ordered In<sub>0.2</sub>Al<sub>0.5</sub>Ga<sub>0.3</sub>N (No. 6) by GGA-PBEsol → ΔE<sub>mix</sub> vs. R-3m InAl<sub>4</sub>N<sub>5</sub> and R-3m InGa<sub>4</sub>N<sub>5</sub> 15.95 meV atom⁻¹